Formula & Symmetry & System & Functional & Result \\
\hline
Hf₂ZrNbN₃ & No. 160 & (11-20) surface plane, film thickness 6.3 Å & r²SCAN & surface energy 2.29 J/m2 \\
Hf₂ZrPdNiCuAl₃ & No. 6 & - & r²SCAN & volume 16.4 Å³/atom \\